Calculated properties

chalcopyrite AgGaS2 (I-42d) was studied in HSE06+D3, where its net moment equals 0.00 μB per atom.
Within r²SCAN, CuVO3 (Im-3) is found to have a net moment of 0.00 μB per atom.
MnRh4In3 (P4/mmm) was studied in r²SCAN, where its net moment equals 0.59 μB per atom.
Within r²SCAN+rVV10, Mg4Te3Se (P-4m2) is found to have a net moment of 0.00 μB per atom.
Within r²SCAN, ThOs2B2 (Fddd) is found to have a net moment of 0.00 μB per atom.
Ca2GaGeN (P21/m) was studied in r²SCAN, where its net moment equals 0.00 μB per atom.
SrAgF4 (I4/mcm) was studied in r²SCAN (remark: the magnetic order is undecided), where its net moment equals 0.17 μB per atom.
Within r²SCAN+U, Mg3MnO4 (Cmmm) is found to have a net moment of 0.00 μB per atom.
Within r²SCAN, CaLa2Bi2 (P4/mbm) is found to have a net moment of 0.00 μB per atom.
V5Ge3 (I4/mcm) was studied in r²SCAN, where its net moment equals 0.00 μB per atom.
In experiments on ZnO (P63mc), the saturation moment per atom is 0.0045 μB (298 K, defect-induced, 480 nm sputtered oxygen-tuned film; thicker films diamagnetic, SQUID magnetometry). rock-salt zinc oxide was studied in r²SCAN, where its net moment equals 0.00 μB per atom.
K2Na4Co2O5 (P42/mnm) was studied in r²SCAN+rVV10, where its net moment equals 0.00 μB per atom.
Within r²SCAN, SrRh12B6 (R-3m) is found to have a net moment of 0.00 μB per atom.
C17H17O2N (P-1) was studied in r²SCAN+D4, where its net moment equals 0.00 μB per atom.
Within r²SCAN, La3Sb2S (P-3m1) is found to have a net moment of 0.00 μB per atom.
As measured, Fe0.8Ni0.2 (alloy) has a saturation moment per atom of 2.22 μB. Within r²SCAN, Fe4Ni (Fmmm) is found to have a net moment of 2.29 μB per atom.